DFT results

Ba$_{2}$VSe$_{3}$F$_{2}$ (Pnma) by DFT (r2SCAN) → effective density of valence states at 300 K 6e+20 per cm³, distance to the next valence band of its spin 0.00 eV, distance to the valence top of the other spin 0.84 eV
ScW$_{2}$Tc$_{3}$ (P4/mmm) by DFT (r2SCAN) → states at Fermi level with spin-orbit coupling 0.31 per eV per atom
C$_{15}$H$_{18}$O$_{5}$S$_{2}$ (Cc) by r2SCAN + spin-orbit coupling → valence spin splitting 0.00 meV, conduction spin splitting 0.00 meV
CsYCuCl5 (C2/c) by r2SCAN+rVV10 → energy of formation -2.1 eV per atom